First-principles data

We ran PBEsol on neutral antisite B on the Al sublattice in hexagonal Fe$_{6}$Al$_{2}$B (P$\bar{6}$2m) (27-atom cell, from the pure elements) and found that its formation energy is 0.5 eV.
We ran SOGGA11 on neutral antisite S on the As sublattice in tetragonal ScAsS (P4/nmm) (48-atom cell, from the pure elements) (remark: doubtful: it includes the strain energy of another functional's geometry) and found that its formation energy is 0.4 eV.
When a neutral C interstitial in HfIn2 (P4/mmm) (24-atom cell, Hf-rich) is calculated with MACE-MPA-0 (machine-learned potential), the formation energy is 0.0 eV.
We ran PBEsol on a neutral K interstitial in monoclinic Rb$_{2}$KYF$_{6}$ (P2$_{1}$/c) (40-atom cell, from the pure elements) and found that its formation energy is 2.1 eV.
We ran SevenNet-l3i5 (machine-learned potential) on a neutral Mn-on-Al antisite (12-fold site) in Mn2CoAl3 (P4/mmm) (24-atom cell, from the pure elements) and found that its formation energy is 1.2 eV.
When a neutral Mn interstitial in Zr6MnSi2 (P31m) (27-atom cell, from the pure elements) is calculated with r2SCAN, the formation energy is 1.8 eV.
We ran HSE06 on neutral antisite Al on the Cr sublattice in rhombohedral CrGa$_{2}$AlO$_{6}$ (R3) (40-atom cell, from the pure elements) (remark: doubtful: it includes the strain energy of another functional's geometry) and found that its formation energy is -2.0 eV.
We ran r2SCAN+SOC on a neutral Al-site vacancy in tetragonal PdCuAl$_{2}$ (P4/mmm) (32-atom cell, from the pure elements) (remark: doubtful: it includes the strain energy of another functional's geometry) and found that its formation energy is 1.3 eV.
When a neutral Zr-site vacancy in tetragonal Zr$_{2}$Ru$_{3}$In (P4/mmm) (24-atom cell, from the pure elements) is calculated with r2SCAN+D3(BJ)-ATM, the formation energy is 5.8 eV.
We ran r2SCAN+D3(BJ)-ATM on a neutral N vacancy (4-fold site) in ZrGeSiN4 (I212121) (28-atom cell, from the pure elements) and found that its formation energy is 3.1 eV.
When neutral interstitial C in monoclinic Nb$_{2}$Mo$_{4}$IrAl (Pm) (32-atom cell, from the pure elements) is calculated with r2SCAN, the formation energy is 1.1 eV.
We ran PBEsol on a neutral Pt-site vacancy (site 1 of 3) in tetragonal Ca$_{2}$Pt$_{4}$ZnSi$_{3}$ (P$\bar{4}$m2) (40-atom cell, from the pure elements) and found that its formation energy is 1.8 eV.
We ran AM05 on a neutral Rh-site vacancy in cubic Mg$_{2}$ZrRh (F$\bar{4}$3m) (32-atom cell, from the pure elements) (remark: doubtful: it includes the strain energy of another functional's geometry) and found that its formation energy is 3.1 eV.
We ran r2SCAN on neutral interstitial N in orthorhombic Ir$_{3}$B$_{2}$ (Fdd2) (30-atom cell, B-rich) and found that its formation energy is 3.1 eV.
When neutral interstitial H in triclinic BaAg$_{10}$Zn$_{2}$ (P$\bar{1}$) (26-atom cell, from the pure elements) is calculated with r2SCAN, the formation energy is 0.2 eV.
We ran MACE-MPA-0 (machine-learned potential) on a neutral Pt-site vacancy (site 1 of 4) in monoclinic CoPt$_{4}$Ni$_{3}$Si$_{8}$ (Pm) (32-atom cell, from the pure elements) and found that its formation energy is 2.2 eV.